Calculated properties

optB88-vdW predicts that Hf2SnS2Se4 (space group P3m1) (+3% equibiaxial strain in (0001)) has a calculated minimum direct band gap of 1.135 eV.
revPBE0 gives Pb3CdSSe3 (space group R3m) a calculated minimum direct band gap of 1.599 eV.
r2SCAN0 predicts that Hf2ZrS6 (space group Cm) (+2% uniaxial strain along [100]) has a calculated minimum direct band gap of 2.814 eV, a strain energy per atom of 2.734 meV per atom and a uniaxial tensile stress (negative in compression) of 1.956 GPa.
DD-RSH-CAM+SOC predicts that ScAsO3 (space group R3m) (on the lattice of YAsO3) has a calculated minimum direct band gap of 6.737 eV.